First-principles data

When Y6InSnC2 in Fm-3m is calculated with r²SCAN, the density is 5.578 g/cm^3, the ⟨d_NN⟩ is 2.654 angstrom, the lattice constant a is 9.802 angstrom and the mean distance between the indium site and the 12 closest atoms is 3.466 angstrom.

When CaAl2C2 in P-3m1 is calculated with GGA-PBEsol, the bulk modulus B_0 is 130 GPa.

We ran HSE on Co3PdMn4 in Im-3m and found that its mean density of states in a window of roughly ±0.2 eV centred on E_F is 0.660 states/eV per atom, its spin polarization near the Fermi level is -64.99 % and its largest local magnetic moment (spin contribution) is 4.136 μ_B.

We ran r²SCAN on Ag2CuIn in Imm2 and found that its calculated E_gap is 0.0 eV.

When In2AgSn2 in P3m1 is calculated with PET-OMat-S (machine-learned potential) (remark: doubtful: it relaxed to a cell whose proportions differ from the given one's by over 8%), the c44 is 6.64 GPa, the polycrystalline Poisson's ratio ν (Hill average) is 0.454, the polycrystalline P-wave velocity is 2.473 km/s, the transverse elastic wave velocity in the polycrystal is 0.717 km/s and the Debye temperature from elastic constants is 80.41 K.

We ran HSE on Na2PtSe2 in Cmc2_1 (remark: without LO-TO splitting) and found that its highest-frequency Γ mode without LO–TO splitting is 229 1/cm.

When FeRh4Ge3 in P4/mmm (constrained to the FeCo4Ge3 lattice) is calculated with GGA-PBEsol, the mean density of states in a window of roughly ±0.2 eV centred on E_F is 0.812 states/eV per atom, the spin polarization near the Fermi level is -34.65 % and the largest local magnetic moment (spin contribution) is 2.735 μ_B.

When Zr2N in P-3m1 is calculated with MS-PBEl, the atomic volume is 16 Å^3/atom.

When B3 AlP is calculated with WC, the atomic volume is 21 Å^3/atom.

We ran r²SCAN on Hf2Au3Zn in P4mm and found that its mean density of states in a window of roughly ±0.2 eV centred on E_F is 0.699 states/eV per atom, its direction-averaged Drude plasma frequency is 3.817 eV, its basal-plane Drude plasma energy ħω_p is 4.019 eV, its intraband plasma frequency ω_p (E ∥ c) is 3.379 eV, its ⟨ρλ⟩ (orientational average) is 13.66 10⁻¹⁶ Ω m² and its basal-plane ρλ is 12.19 10⁻¹⁶ Ω m².

When HfAlSi in P3_212 is calculated with r²SCAN, the atomic volume is 17 Å^3/atom.

When Au3InBi2 in I4/mmm is calculated with DFT-LDA (remark: doubtful), the mean density of states in a window of roughly ±0.2 eV centred on E_F is 0.457 states/eV per atom.

When CdHg3Se2Te2 in Cmm2 is calculated with GGA-PBEsol, the atomic volume is 32 Å^3/atom.

We ran DFT-LDA on CrCo2 in P6_3/mmc (remark: without LO-TO splitting) and found that its highest-frequency Γ mode without LO–TO splitting is 354 1/cm.

When CdPbS2 in P4/mmm is calculated with RPA@r²SCAN, the PbS–CdS mixing energy (Fm-3m endmembers as reference) is 100.1 meV per atom.

When LaMnSbO6 in P312 (-1% biaxial strain in the (10-10) plane) is calculated with B3PW91, the calculated E_gap is 4.3 eV.

When Cd5SSe4 in R3m is calculated with GGA-PBEsol, the lowest Γ-point phonon frequency excluding acoustic modes (imaginary reported as negative) is 24.31 1/cm.

When HfNb2S6 in P-31m is calculated with rVV10, the lowest Γ-point phonon frequency excluding acoustic modes (imaginary reported as negative) is 85.31 1/cm.

We ran MS-B86bl on ZrTa2Al4 in I4/mmm (remark: doubtful: the average over energy may be far from the value at the Fermi level itself, and can even change the other way) and found that its mean density of states in a window of roughly ±0.2 eV centred on E_F is 0.322 states/eV per atom.

When SrPtTeO6 in P312 is calculated with MACE-MPA-0 (machine-learned potential), the formation enthalpy is -1.6 eV/atom.

When HfVC in Pmn2_1 is calculated with BEEF-vdW, the calculated E_gap is 0.0 eV.

When InHCl in I4/mmm (under an applied pressure of 4 GPa) is calculated with PET-OMAD-S (machine-learned potential), the lowest Γ-point phonon frequency excluding acoustic modes (imaginary reported as negative) is 38.61 1/cm.

When InGa4Al3Sb8 in R3m is calculated with r²SCAN, the lowest Γ-point phonon frequency excluding acoustic modes (imaginary reported as negative) is 23.88 1/cm, the isotropic average of the lattice thermal conductivity tensor at 300 K is 17.38 W m⁻¹ K⁻¹, the phonon thermal conductivity κ_ph in the plane normal to c at 300 K is 20.28 W m⁻¹ K⁻¹, the lattice contribution to the c-axis thermal conductivity at 300 K is 11.58 W m⁻¹ K⁻¹ and the average lattice thermal conductivity of the isotopically pure crystal at 300 K is 17.69 W m⁻¹ K⁻¹.

We ran GGA-PBEsol on Na2AgCl3 in Immm (biaxial ε_∥ = -2%, (001) plane) (remark: without LO-TO splitting) and found that its highest-frequency Γ mode without LO–TO splitting is 225 1/cm.

When SrAg2SiS4 in I222 is calculated with GGA-PBEsol, the atomic volume is 21 Å^3/atom.

When InAl2BN4 in P-42m (+1.2% uniaxial deformation along [001]) is calculated with r²SCAN, the calculated min. direct gap is 2.572 eV.

We ran RS-DDH+SOC on Au2AlGaS4 in I-4 and found that its calculated min. direct gap is 1.265 eV.

When MgScTi in P4/nmm (constrained to the MgScZr lattice) is calculated with r²SCAN, the ⟨d_NN⟩ is 3.091 angstrom and the mean distance between the titanium site and the 12 closest atoms is 3.091 angstrom.

We ran r²SCAN on Cs2PbCl3I in I4mm and found that its reciprocal of the direction-averaged inverse hole effective mass is 0.454 m₀ and its highest Gamma-point phonon wavenumber of the calculated cell is 170.9 1/cm.

We ran HSE on Ru6ZnSi in P4/mmm and found that its formation enthalpy is 0.0 eV/atom.

When W2SiGe in Cmmm is calculated with r²SCAN-L, the mean density of states in a window of roughly ±0.2 eV centred on E_F is 0.689 states/eV per atom and the average Fermi velocity is 6.324 10⁵ m/s.

When RhCu2In in P4/mmm is calculated with HSE, the lowest Γ-point phonon frequency excluding acoustic modes (imaginary reported as negative) is 123.8 1/cm.